Compound, Symmetry, System, Theory, Remark, Result
SrMgIr, "Pnma, orthorhombic", 193Ir Mössbauer spectrum, r²SCAN, -, nuclear quadrupole splitting of Ir -1.77 mm/s; electric field gradient Vzz at Ir -11.4 ×10²¹ V/m²; EFG asymmetry parameter η at the Ir site 0.12
AgTeO4, "C2/c, monoclinic", -, r2SCAN shifted to the HSE06 gap, -, 589 nm absorption coefficient due to k-conserving transitions 57 per μm
amorphous Ge7Se69Te24, -, -, r2SCAN with HSE06's shift, -, calculated Tauc-plot optical bandgap 1.243 eV
wurtzite-derived beryllium silicon nitride, -, -, r²SCAN, signs depend on the cell's orientation, nonlinear optical coefficient d33 -0.30 pm/V
HfNbIr2, P4/mmm, 193Ir Mössbauer spectrum, r²SCAN, -, nuclear quadrupole splitting of Ir 0.29 mm/s; electric field gradient Vzz at Ir 1.88 ×10²¹ V/m²; EFG asymmetry parameter η at the Ir site 0.00
La2CoIn, "P4/mmm, tetragonal", -, r2SCAN+SOC, -, La orbital moment for magnetization along the c axis -0.016 μ_B; In orbital moment for magnetization along the c axis -0.003 μ_B; La orbital moment for magnetization along the a axis -0.011 μ_B
RuBrCl5, "C2/c, monoclinic", -, r2SCAN+rVV10 shifted to the HSE06 gap, -, 589 nm absorption coefficient due to k-conserving transitions 13 per μm
CoNi2B, Cmcm, -, r2SCAN+SOC, -, Ni orbital moment for magnetization along the a axis 0.012 μ_B
amorphous Al50N50, -, "Al-site Se, ⟨…⟩ over sites", HSE, this method missed its lab check in oxides; a learned potential made the glass; only 2 of 6 sites gave a value, "+3 → +2 charge transition level above the valence band top, atoms fixed in the relaxed structure of charge state +3 2.11 eV; vertical trap depth below the conduction band edge for q = +3 → +2 1.29 eV"
Pt5Cu6Au, "Cmmm, orthorhombic", -, r²SCAN, -, electric field gradient Vzz at Au 11.9 ×10²¹ V/m²; EFG asymmetry parameter η at the Au site 0.18; magnitude of CQ(Au) 158 MHz; maximum gold nuclear quadrupole resonance (NQR) frequency 79.4 MHz
Hf3SiO8, "I-42m, tetragonal", "Hf-site Mn, Wyckoff position 4d (0, 0.5, 0.25), growth conditions most favorable for the defect", r2SCAN with HSE06 band edges, -, midgap formation energy 0.19 eV
Cd3ZnTe4, I-42m, Zn vacancy, HSE, further charges may be stable, (2+/0) defect level above the top of the valence band 0.10 eV